DFT results

Compound & Symmetry & System & Method & Remark & Result \\
\hline
B2H6 adsorbed on fluorinated anatase TiO2(101), with 5.2 terminal F and 5.2 bridging F per nm² & - & intact molecule, surface coverage 0.86 nm^-2 & r2SCAN+rVV10 & - & net Bader charge on the adsorbate 0.02 e; vacuum level shift on adsorption -0.02 eV \\
α-Al2O3 & R-3c & Ru at the Al position (Ru_Al), charge +2, spin 3/2, about C3 symmetry, nucleus: Al with 6 O at 1.80 to 2.08 Å, 2.74 Å from the atom with the most spin & r2SCAN on HSE06 geometries & - & quadrupole coupling eQVzz/h of ²⁷Al 8.33 MHz; net spin on the atom (in its Voronoi cell) 0.002 electrons \\
interstitial Ir in amorphous Y2O3 & - & 0 charge state, average over supercells & DFT (r2SCAN) & a learned potential made the glass & Bader charge of Ir (at the transition state of migration) -0.18 e; net spin moment (at the transition state of migration) 1 μB; distance from Ir to its nearest atom (at the transition state of migration) 1.94 Å; strain energy of the glass (at the transition state of migration) 2.34 eV \\
clean p(2×2)-reconstructed Si(100) surface with asymmetric dimers & - & band of the Hf-Cl stretch of Cl bonded to Hf (mixed with the motion of the slab's own bonds; the lower in wavenumber of 2 such; 2 modes per cell) at the reacting site after the step HfCl4 → HfCl3* + Cl*, simulation cell of 1.2 nm² & r2SCAN+rVV10 & the product may have lower forms; less sure, as it couples to atoms that were held & harmonic wavenumber (intensity-weighted mean) 339 cm-1 \\